According to r²SCAN+rVV10, orthorhombic In [Pmmm] has a volumetric mass density of 7.25 g cm⁻³, a signed distance to the hull of all other phases (positive above) of 16 meV per atom, an energy of cohesion of 2.63 eV atom⁻¹ and a density of states at the Fermi energy of 0.42 per eV per atom. In experiments on In (I4/mmm), the cohesive energy is 238.1 kJ/mol (atomization enthalpy at 298 K). In experiments on In (face-centred tetragonal, I4/mmm), the density is 7.3 g/cm³ (293 K).
According to r2SCAN meta-GGA, trigonal Cu2Se [P-3m1] has a volumetric mass density of 6.69 g cm⁻³, a signed distance to the hull of all other phases (positive above) of 53 meV per atom and an energy of cohesion of 3.55 eV atom⁻¹. When Cu2Se (cubic, Fm-3m) is measured, the density is 6.749 g/cm³ (303 K). When Cu2Se (phase not stated) is measured, the cohesive energy is 3.34 eV per atom (heats of formation).
At the r2SCAN meta-GGA level, monoclinic Mg4BeGa6Al4Te20 [C2] shows a volumetric mass density of 4.73 g cm⁻³, a signed distance to the hull of all other phases (positive above) of 6 meV per atom and an energy of cohesion of 3.10 eV atom⁻¹.
At the r²SCAN+rVV10 level, α-PtO2 [P-3m1] shows a volumetric mass density of 11.10 g cm⁻³, a signed distance to the hull of all other phases (positive above) of 69 meV per atom and an energy of cohesion of 4.54 eV atom⁻¹. When it is measured, the density is 10.2 g/cm³.